Relaxed structures from a DFT study of HfH(NH2)Cp adsorbed on Hf/N-terminated HfN(100)

They can include metastable forms and reference structures, such as a clean host or a free molecule. Learned potentials proposed many of the starting structures, and made any amorphous part.

A slab (C5H8Hf41N41), relaxed in rev-vdW-DF2 with the first 40 atoms held:
95
Lattice="10.1277 0 0 0 10.1277 0 0 0 25" pbc="T T F"
N 0.01 0 6
Hf 5.074 0 6
N 3.048 1.013 6
Hf 8.112 1.013 6
Hf 1.023 2.026 6
N 6.087 2.026 6
Hf 4.061 3.038 6
N 9.125 3.038 6
N 2.035 4.051 6
Hf 7.099 4.051 6
Hf 0.01 5.064 6
N 5.074 5.064 6
Hf 3.048 6.077 6
N 8.112 6.077 6
N 1.023 7.089 6
Hf 6.087 7.089 6
N 4.061 8.102 6
Hf 9.125 8.102 6
Hf 2.035 9.115 6
N 7.099 9.115 6
Hf 0.01 0 8.265
N 5.074 0 8.265
Hf 3.048 1.013 8.265
N 8.112 1.013 8.265
N 1.023 2.026 8.265
Hf 6.087 2.026 8.265
N 4.061 3.038 8.265
Hf 9.125 3.038 8.265
Hf 2.035 4.051 8.265
N 7.099 4.051 8.265
N 0.01 5.064 8.265
Hf 5.074 5.064 8.265
N 3.048 6.077 8.265
Hf 8.112 6.077 8.265
Hf 1.023 7.089 8.265
N 6.087 7.089 8.265
Hf 4.061 8.102 8.265
N 9.125 8.102 8.265
N 2.035 9.115 8.265
Hf 7.099 9.115 8.265
Hf 8.122 1.012 10.512
Hf 1.027 2.008 10.524
Hf 4.055 3.033 10.529
Hf 7.096 4.057 10.521
Hf 0.016 5.086 10.517
Hf 3.041 6.109 10.526
N 8.111 6.086 10.549
N 1.02 7.087 10.548
Hf 6.078 7.101 10.517
Hf 9.148 8.109 10.524
Hf 5.054 10.125 10.527
N 3.042 1.007 10.566
N 6.087 2.024 10.553
N 9.13 3.045 10.56
N 2.034 4.061 10.557
N 5.066 5.067 10.56
N 4.06 8.112 10.561
Hf 2.027 9.113 10.62
N 7.101 9.118 10.567
N 0.016 10.124 10.585
Hf 6.101 2.038 12.7
Hf 9.111 3.058 12.705
Hf 2.028 4.064 12.692
Hf 5.081 5.065 12.707
Hf 8.099 6.079 12.694
Hf 7.1 9.124 12.713
N 5.106 0.028 12.807
Hf 10.096 0.038 12.812
Hf 3.066 1.064 12.783
N 1.012 2.073 12.803
N 4.066 3.066 12.842
N 10.125 5.056 12.811
N 3.049 6.064 12.81
N 6.092 7.096 12.845
Hf 4.101 8.098 12.809
N 9.094 8.099 12.808
N 2.033 9.101 12.808
N 8.103 1.028 12.855
N 7.098 4.062 12.85
Hf 1 7.077 12.85
H 3.71 8.262 14.775
Hf 2.015 9.2 14.994
H 3.394 2.032 15.116
N 1.065 7.219 15.127
H 0.734 1.909 15.646
H 1.652 6.493 15.557
H 0.146 7.161 15.577
C 2.886 1.259 15.707
C 1.492 1.247 16.053
H 4.605 0.06 16.513
C 3.544 0.294 16.535
C 1.311 0.274 17.076
C 2.575 9.825 17.377
H 0.362 0.015 17.541
H 2.763 9.039 18.106

A slab (C5H8Hf41N41), relaxed in rev-vdW-DF2 with the first 40 atoms held:
95
Lattice="10.1277 0 0 0 10.1277 0 0 0 25" pbc="T T F"
N 0.01 0 6
Hf 5.074 0 6
N 3.048 1.013 6
Hf 8.112 1.013 6
Hf 1.023 2.026 6
N 6.087 2.026 6
Hf 4.061 3.038 6
N 9.125 3.038 6
N 2.035 4.051 6
Hf 7.099 4.051 6
Hf 0.01 5.064 6
N 5.074 5.064 6
Hf 3.048 6.077 6
N 8.112 6.077 6
N 1.023 7.089 6
Hf 6.087 7.089 6
N 4.061 8.102 6
Hf 9.125 8.102 6
Hf 2.035 9.115 6
N 7.099 9.115 6
Hf 0.01 0 8.265
N 5.074 0 8.265
Hf 3.048 1.013 8.265
N 8.112 1.013 8.265
N 1.023 2.026 8.265
Hf 6.087 2.026 8.265
N 4.061 3.038 8.265
Hf 9.125 3.038 8.265
Hf 2.035 4.051 8.265
N 7.099 4.051 8.265
N 0.01 5.064 8.265
Hf 5.074 5.064 8.265
N 3.048 6.077 8.265
Hf 8.112 6.077 8.265
Hf 1.023 7.089 8.265
N 6.087 7.089 8.265
Hf 4.061 8.102 8.265
N 9.125 8.102 8.265
N 2.035 9.115 8.265
Hf 7.099 9.115 8.265
N 3.051 1.015 10.549
Hf 8.12 1.001 10.517
Hf 1.03 1.993 10.526
N 6.087 2.016 10.549
Hf 4.055 3.016 10.517
Hf 7.102 4.045 10.521
Hf 0.016 5.07 10.529
Hf 3.043 6.095 10.524
Hf 6.077 7.09 10.512
Hf 9.145 8.105 10.527
Hf 5.05 10.121 10.524
N 9.133 3.035 10.56
N 2.037 4.041 10.556
N 5.069 5.058 10.56
N 8.111 6.078 10.553
N 1.028 7.095 10.565
N 4.055 8.106 10.586
Hf 2.043 9.117 10.62
N 7.097 9.112 10.567
N 0.011 10.118 10.56
Hf 6.099 2.023 12.694
Hf 9.117 3.037 12.707
Hf 2.043 4.038 12.692
Hf 5.087 5.044 12.705
Hf 8.098 6.064 12.7
Hf 7.098 9.105 12.713
N 5.103 0.004 12.808
Hf 10.097 0.005 12.807
N 8.106 1.006 12.845
N 1.022 2.038 12.809
N 4.073 3.046 12.811
N 0.004 5.035 12.84
N 3.058 6.029 12.803
Hf 1.005 7.038 12.784
Hf 4.102 8.064 12.814
N 9.092 8.075 12.807
N 2.037 9.13 12.808
Hf 3.071 1.025 12.85
N 7.101 4.041 12.85
N 6.095 7.074 12.855
H 0.358 9.974 14.773
Hf 2.049 9.031 14.993
N 3.005 0.882 15.128
H 0.686 6.057 15.085
H 3.926 0.934 15.575
H 2.423 1.61 15.56
H 3.333 6.205 15.675
C 1.175 6.838 15.684
C 2.56 6.861 16.064
H 9.555 8.022 16.447
C 0.489 7.796 16.497
C 2.709 7.835 17.09
C 1.433 8.402 17.361
H 3.644 8.101 17.58
H 1.22 9.186 18.085

A slab (C5H8Hf41N41), relaxed in rev-vdW-DF2 with the first 40 atoms held:
95
Lattice="10.1277 0 0 0 10.1277 0 0 0 25" pbc="T T F"
N 0.01 0 6
Hf 5.074 0 6
N 3.048 1.013 6
Hf 8.112 1.013 6
Hf 1.023 2.026 6
N 6.087 2.026 6
Hf 4.061 3.038 6
N 9.125 3.038 6
N 2.035 4.051 6
Hf 7.099 4.051 6
Hf 0.01 5.064 6
N 5.074 5.064 6
Hf 3.048 6.077 6
N 8.112 6.077 6
N 1.023 7.089 6
Hf 6.087 7.089 6
N 4.061 8.102 6
Hf 9.125 8.102 6
Hf 2.035 9.115 6
N 7.099 9.115 6
Hf 0.01 0 8.265
N 5.074 0 8.265
Hf 3.048 1.013 8.265
N 8.112 1.013 8.265
N 1.023 2.026 8.265
Hf 6.087 2.026 8.265
N 4.061 3.038 8.265
Hf 9.125 3.038 8.265
Hf 2.035 4.051 8.265
N 7.099 4.051 8.265
N 0.01 5.064 8.265
Hf 5.074 5.064 8.265
N 3.048 6.077 8.265
Hf 8.112 6.077 8.265
Hf 1.023 7.089 8.265
N 6.087 7.089 8.265
Hf 4.061 8.102 8.265
N 9.125 8.102 8.265
N 2.035 9.115 8.265
Hf 7.099 9.115 8.265
N 0.013 0.003 10.548
N 3.049 1.003 10.549
Hf 8.119 0.981 10.526
Hf 1.016 2.003 10.517
Hf 4.064 3.032 10.521
Hf 7.105 4.057 10.528
Hf 0.005 5.082 10.524
Hf 3.039 6.077 10.512
Hf 6.106 7.093 10.527
Hf 2.012 9.108 10.524
Hf 5.082 10.116 10.517
N 6.094 2.022 10.56
N 9.127 3.028 10.557
N 2.03 4.045 10.56
N 5.073 5.065 10.553
N 8.118 6.082 10.566
N 1.017 7.093 10.585
N 4.059 8.099 10.567
Hf 9.133 8.104 10.62
N 7.101 9.105 10.561
Hf 3.061 1.01 12.693
Hf 6.079 2.024 12.707
Hf 9.133 3.025 12.692
Hf 2.049 4.031 12.705
Hf 5.059 5.051 12.7
Hf 4.06 8.092 12.713
N 8.111 1.025 12.81
N 1.035 2.033 12.811
N 7.095 4.023 12.841
N 0.02 5.016 12.803
Hf 8.095 6.026 12.784
Hf 1.064 7.052 12.812
N 6.054 7.062 12.807
N 9.127 8.116 12.808
N 2.066 9.119 12.808
Hf 7.059 9.119 12.809
N 5.068 10.121 12.845
Hf 0.033 0.012 12.85
N 4.063 3.028 12.851
N 3.057 6.061 12.855
H 7.449 8.956 14.775
Hf 9.144 8.017 14.994
H 7.76 5.058 15.109
N 10.092 9.999 15.127
H 9.504 0.597 15.555
H 0.293 5.177 15.643
H 0.883 10.058 15.578
C 8.269 5.83 15.7
C 9.663 5.839 16.049
C 7.611 6.794 16.53
H 6.55 7.029 16.507
C 9.844 6.81 17.074
C 8.58 7.388 17.375
H 0.665 7.067 17.541
H 8.391 8.173 18.105
